{"compound": "Al", "space_group": "Fm-3m", "system": "cleavage through a sheet of Hf on Al sites in the (111) plane, 3.63 Hf per nm² or 1 per 4 primitive cells of the plane, neutral cell, cut between atomic planes 2.30 Å apart", "method": "r2SCAN+rVV10 on r2SCAN geometries", "remark": "not checked against measurements", "relaxed work of separation W_sep (both surfaces combined) [J/m2]": 2.39}
{"compound": "TaAl3", "space_group": "I4/mmm", "system": "decohesion between adjacent (110) planes, D022 structure, cut between atomic planes 1.36 Å apart, with Al outermost on one side and Ta and Al on the other", "method": "RPBE on rescaled r2SCAN geometries", "remark": "not checked against measurements", "Griffith work of fracture after relaxation in a 1×1 in-plane cell (both fracture surfaces together) [J/m2]": 2.86, "unrelaxed work of separation (both surfaces combined) [J/m2]": 3.87, "peak cohesive stress in unrelaxed cleavage, approximated by the stress at r2SCAN's peak-stress opening [GPa]": 27.6}
{"compound": "Cu", "space_group": "Fm-3m", "system": "cleavage fracture on a (111) plane decorated with As_Cu substitutional defects, 4.52 As per nm² or 1 per 4 primitive cells of the plane, neutral cell, cut between atomic planes 2.06 Å apart", "method": "PBEsol on rescaled r2SCAN geometries", "remark": "not checked against measurements", "relaxed work of separation W_sep (both surfaces combined) [J/m2]": 2.45}
{"compound": "PbS", "space_group": "Fm-3m", "system": "cleavage on the (100) plane, cut between atomic planes 2.99 Å apart, with Pb and S outermost on both sides", "method": "r2SCAN meta-GGA", "remark": "not checked against measurements; may depend on the slab's thickness", "Griffith work of fracture after relaxation in a 1×1 in-plane cell (both fracture surfaces together) [J/m2]": 0.462}
{"compound": "BN", "space_group": "F-43m", "system": "decohesion between adjacent (110) planes, cut between atomic planes 1.28 Å apart, with B and N outermost on both sides", "method": "r2SCAN meta-GGA", "remark": "not checked against measurements", "Griffith work of fracture after relaxation in a 1×1 in-plane cell (both fracture surfaces together) [J/m2]": 5.85, "unrelaxed work of separation (both surfaces combined) [J/m2]": 9.80, "σ_max of the rigid traction–separation curve [GPa]": 90.8, "separation δ at maximum traction [Å]": 0.45, "unrelaxed cleavage energy per broken bond [eV]": 2.82}
{"compound": "HfO2", "space_group": "P2_1/c", "system": "decohesion between adjacent (001) planes, baddeleyite structure, axes a < b < c, β = 100°, cut between atomic planes 0.21 Å apart, with O outermost on both sides", "method": "r2SCAN meta-GGA", "remark": "not checked against measurements", "Griffith work of fracture after relaxation in a 1×1 in-plane cell (both fracture surfaces together) [J/m2]": 3.59, "unrelaxed work of separation (both surfaces combined) [J/m2]": 4.97, "σ_max of the rigid traction–separation curve [GPa]": 38.2, "separation δ at maximum traction [Å]": 0.49, "unrelaxed cleavage energy per broken bond [eV]": 0.91}
{"compound": "Co", "space_group": "P6_3/mmc", "system": "cleavage fracture on a (0001) plane decorated with Nb_Co substitutional defects, 4.78 Nb per nm² or 1 per 4 primitive cells of the plane, neutral cell, cut between atomic planes 1.98 Å apart", "method": "RPBE on rescaled PBEsol geometries", "remark": "not checked against measurements", "relaxed work of separation W_sep (both surfaces combined) [J/m2]": 3.74}
{"compound": "Pt", "space_group": "Fm-3m", "system": "decohesion between adjacent (100) planes, cut between atomic planes 1.97 Å apart", "method": "PBEsol on rescaled r2SCAN geometries", "remark": "not checked against measurements", "Griffith work of fracture after relaxation in a 1×1 in-plane cell (both fracture surfaces together) [J/m2]": 4.52, "unrelaxed work of separation (both surfaces combined) [J/m2]": 4.57, "peak cohesive stress in unrelaxed cleavage, approximated by the stress at r2SCAN's peak-stress opening [GPa]": 33.4}